| formula | space group | system | theory | remark | result | experimental value |
|---|---|---|---|---|---|---|
| In3NPAs | P3m1 | - | r2SCAN meta-GGA | - | density of states within about 0.2 eV of the Fermi level 0.093 states/eV per atom | - |
| SeTeTi | - | free-standing 2D crystal | r2SCAN meta-GGA | doubtful | work function 5.1 eV | - |
| F6RbSnTl | P3m1, no. 156 | on the lattice of CsTlSnF6 | AM05 | doubtful | hole mass (harmonic mean over directions) 2.931 m_e | - |
| ordered MgSe0.75Te0.25 | Cm, no. 8 | -3% biaxial strain in the (001) plane | DFT (PBEsol) | - | longest distance from Mg to its first shell of neighbours 2.733 Å; strain normal to the (001) plane 3.274 % | - |
| ordered Ga0.75Al0.25P | Pmm2, no. 25 | +2.25% shear strain between [100] and [010] | DFT (PBEsol) | - | static dielectric constant 12 | - |
| Ag9InSbBi | P3m1 | - | DFT (PBE) | - | volume 20 Å³ per atom | - |
| ordered Hf0.5Zr0.5O2 | Pc, no. 7 | -4.5% biaxial strain in the (001) plane, other dimensions held | BLYP | - | calculated smallest direct gap 4.094 eV | - |
| pre-perovskite PbTiO3 | I4/m | +3% biaxial strain in the (001) plane | DFT (PBE) | - | strain normal to the (001) plane -1.460 % | - |
| AgNi3 | Fm-3m, no. 225 | - | DFT (PBEsol) | - | magnetic moment 0.4 μB per atom | - |
| Co7Mo3Nb2Ta | R3m, no. 160 | - | DFT (PBE) | - | density of states within about 0.4 eV of the Fermi level 1.252 states/eV per atom; spin polarisation near the Fermi level -1.48 %; largest spin moment on one atom 0.369 μB | - |
| Ge3N8Zr3 | R3, no. 146 | +1% biaxial strain in the (0001) plane | GLLB-SC | - | calculated smallest direct gap 3.773 eV | - |
| O5SbTa | I4mm, no. 107 | at 2.5 GPa | DFT (PBEsol) | - | volume 18 Å³ per atom | - |
| ordered Ge0.75Si0.25 | R-3m, no. 166 | - | HSEsol | - | calculated band gap 0.8 eV | - |
| rutile-type BeF2 | P42/mnm | - | DFT (PBE) | - | lowest optical phonon at the zone centre (negative if imaginary) -253.0 cm⁻¹; mean electronic relative permittivity 2.274; long-wavelength refractive index (mean over directions) 1.508; birefringence (extraordinary less ordinary index) 0.013 | BeF2 (amorphous, glass): refractive index = 1.27 (at 589 nm) |
| Ge2NbSb | R3m, no. 160 | on the lattice of VGe2Sb | DFT (PBEsol) | - | mean distance to the nearest neighbour 2.599 Å; mean distance from the Nb site to its 7 nearest neighbours 2.722 Å | - |
| CrPS4 | - | free-standing 2D crystal | DFT (PBEsol) | - | electron affinity 5.0 eV | - |